Q: What does PBEsol+SOC give for AmBr₃ in No. 176?
A: The magnetic moment is 1.41 μ_B/atom.

Task: estimate the DFT (r2SCAN) result for CuZrF₆ in No. 147.
Answer: magnetic moment 0.12 μ_B/atom